With optB88-vdW//rev-vdW-DF2, we obtain for cleavage of a bond to H in SiH2N(C(CH3)(NCH3))(CH3)* forming SiHN(C(CH3)(NCH3))(CH3)* and H* on ruthenium (10-15) (remark: not checked against measurements) a Δ_rE for separately adsorbed species of -0.58 eV.
Calculations on the intermediate structure of antiparallel bilayer HfSe2 halfway between its AbC-AcB and AbC-BaC states (under 1 GPa of vertical compressive stress, atomic planes lettered upward, capitals mark anions) with r²SCAN+rVV10 (remark: not checked against measurements) yield an energy (enthalpy) with respect to AbC AcB stacking of 19.22 meV per unit cell and a vertical distance between the nearest atomic planes of adjacent layers of 3.137 angstrom.
Calculations on antipolar orthorhombic (Pbca) ZrO2 with Ge on 6.25% of the cation sites, with the dopants filling adjacent cation planes in turn, normal to the polar phase's c axis (fully relaxed Zr30Ge2O64 supercell) with r²SCAN+rVV10 yield a Ge effective coordination number of 5.8, an average bond length l_av of Ge of 1.954 angstrom, a Zr effective coordination number of 6.8, an average bond length l_av of Zr of 2.146 angstrom, an O effective coordination number of 3.4 and an average bond length l_av of O of 2.129 angstrom.
With PBE0-D3(BJ)//ωB97X-D3(BJ), we obtain for the gas-phase ligand exchange BBr3 + SiH3N(CH3)2 → BBr2N(CH3)2 + SiH3Br (remark: not checked against measurements) a ΔH of reaction at 298 K of -119.2 kJ/mol.